At the r2SCAN+rVV10 level, tetrakis(ethylmethylamido)hafnium adsorbed on a-Si$_3$N$_4$ with 4.3 NH$_2$/nm² and 4.3 NH/nm² (2.33 nm² supercell) (remark: one patch of a glass that a learned potential made; the slab has a lower form) shows a shortest distance from the molecule's Hf to the surface's N of 2.60 Å, a shortest distance from the molecule's N to the surface's H of 2.13 Å and a net Bader charge of the adsorbed molecule of -0.02 e. According to r2SCAN+rVV10, HfI4 adsorbed on bare TiN(100) (1.16 nm² cell) has a shortest distance from the molecule's Hf to the surface's N of 2.04 Å, a shortest distance from the molecule's I to the surface's Ti of 2.97 Å, an elongation of the molecule's most stretched Hf-I bond on adsorption of 6 % and a net Bader charge of the adsorbed molecule of -0.48 e.